| Compound | Symmetry | Theory | Formation energy [eV per atom] |
|---|---|---|---|
| CuCd2GaSe4 | I-4 | HSE06 hybrid DFT | -0.69 |
| Nb3Cu2AuZn6 | Cmmm | r2SCAN+SOC | -0.14 |
| BeAg2SnTe4 | I-4 | HSE06 hybrid DFT | -0.30 |
| CaHe2SnF6 | Fm-3m | PET-MAD-S 1.6 (machine-learned potential) | -2.62 |
| Mg4ZnSe2Te3 | R3m | HSE06 hybrid DFT | -1.04 |
| Cu2ThBr6 | P-31m | optB88-vdW | -1.33 |
| InAl5P6 | P3m1 | PET-OMat-S (machine-learned potential) | -0.54 |
| Mg3Zn2In | P4/mmm | OFR2 | -0.07 |